Crystal; Space group; System; Functional; Remark; Result
SrSc2ZrO6; R32; -; revPBE; doubtful: it includes the strain energy of another functional's geometry; formation energy -3.06 eV per atom
ordered Zr0.5Ti0.5Ge0.5Si1.5; C2; biaxial ε∥ = -1%, (001) plane; PBE; -; "density of states N(E) averaged over approximately EF ± 0.2 eV 0.359 states/eV per atom; E(ε) − E(0) 2.907 meV/atom; average in-plane normal stress (+ tensile, − compressive) -2.989 GPa"
TaMoSe4; P-6m2; -; rev-vdW-DF2; -; "length of lattice vector a 3.378 Å; lattice constant c 12.94 Å; calculated density 7.701 g/cm^3; avg. NN distance rNN 2.573 Å"
Pb2CGe; P3m1; -; PBEsol; -; "elastic constant C13 42.54 GPa; elastic constant C33 95.29 GPa; elastic constant C44 15.14 GPa; Poisson's ratio (Voigt–Reuss–Hill average) 0.356; longitudinal wave speed cL in a polycrystal 3.076 km/s; aggregate shear-wave velocity VS 1.454 km/s"
Ni2Cu3; I4/mmm; uniaxial strain ∥ [110]: +2%; PBEsol; -; "length of lattice vector a 2.498 Å; lattice constant c 17.53 Å; calculated density 9.353 g/cm^3; avg. NN distance rNN 2.460 Å; shortest Cu nearest-neighbour distance 2.458 Å; longest Cu bond length in the first coordination shell 2.542 Å"
InAl2PAs2; Imm2; -; r2SCAN; -; volume 23.7 Å^3/atom
TiTa; Cmmm; -; PBE; without LO-TO splitting; highest Γ-point phonon frequency 172 1/cm
PtHgIn; P3m1; P3m1 order with 67% unlike pairs; r2SCAN; -; volume 22.2 Å^3/atom